Calculated properties

| compound | symmetry | functional | result | expt. |
|---|---|---|---|---|
| monoclinic PbTeO3 | #11 | GGA-PBE | D_calc 6.69 g/cm³; energy above the convex hull of competing phases 24 meV atom⁻¹; cohesive energy per atom 4.02 eV per atom | PbTeO3 (monoclinic): density 7.282 g/cm³ (X-ray density) |
| LiSmSiO4 | I-4 | r²SCAN | D_calc 5.16 g/cm³; energy above the convex hull of competing phases 62 meV atom⁻¹ | - |